Computed values

With r2SCAN+rVV10, we obtain for Si$_{0.75}$Ge$_{0.25}$(001) with a SiO$_2$ overlayer (remark: not checked against measurements) a film electronic permittivity (out-of-plane) of 2.09.
With r2SCAN with hybrid band edges, we obtain for amorphous Lu$_{0.6}$Y$_{0.4}$O$_{1.29}$N$_{0.14}$/4H-SiC (remark: a learned potential made the glass; this method failed a lab check: barrier for electrons) a conduction-band offset (Lu$_{0.6}$Y$_{0.4}$O$_{1.29}$N$_{0.14}$ minus 4H-SiC) of 0.144 eV.
Calculations on amorphous Sc$_{0.7}$Ga$_{0.3}$O$_{1.5}$/Si with dielectric-dependent PBE0 (remark: a learned potential made the glass; this method failed its lab check) yield a calculated band gap of the dielectric of 5.710 eV.
With r2SCAN+rVV10, we obtain for La(001) on top of diamond-structured C(001) a vertical distance across the interface of 1.80 Å.
Calculations on tetragonal ZrO$_2$(001) with a Ti$_3$AlC$_2$(0001) overlayer with r2SCAN+rVV10 with HSE06 band edges (remark: this method failed a lab check: a barrier's change between two metals on one substrate) yield an n-type barrier height of 0.63 eV and a p-type barrier height of 5.07 eV.
Calculations on PtTe2 on MoSTe with r2SCAN+rVV10 yield an adhesion energy of 15.59 meV/Å², a d$_{interlayer}$ of 3.937 Å and a potential step due to the interface dipole of 0.134 eV.
With DFT (r2SCAN), we obtain for Si(110) contacted by Re an interfacial energy σ of 0.94 J/m².
With DFT (r2SCAN), we obtain for amorphous Hf0.8Sr0.2O1.8 on GaN (remark: a learned potential made the glass) a volumetric mass density of the gate dielectric of 7.828 g cm⁻³ and a gate dielectric optical permittivity ε$_{opt}$ of 3.767.
Calculations on ferroelectric orthorhombic HfO$_2$(110) with a Ca$_2$Al$_2$O$_5$(010) overlayer with r2SCAN+rVV10 yield a work of separation (WoS) of 2.36 J/m², a minimum interfacial distance of 1.80 Å and an interface dipole potential step ΔV of 0.57 eV.
Calculations on TmIn$_3$(111) with a Nb$_4$AlC$_3$(0001) overlayer with r2SCAN+rVV10 yield a work of separation (WoS) of 3.53 J/m², a minimum interfacial distance of 3.03 Å and a contact potential difference of 0.46 eV.
With HSE06+SOC, we obtain for a Ge/AlP$_{0.75}$Sb$_{0.25}$ heterostructure, pseudomorphic on Ge(110) (remark: this method failed a lab check: barrier for electrons) a conduction-band offset (AlP$_{0.75}$Sb$_{0.25}$ minus Ge) of -0.221 eV.
With r2SCAN+rVV10 with HSE06 band edges, we obtain for a bilayer with WTe$_2$ on top of PtSSe (remark: this method failed a lab check: barrier for holes) a valence-band offset (PtSSe minus WTe$_2$) of -1.205 eV.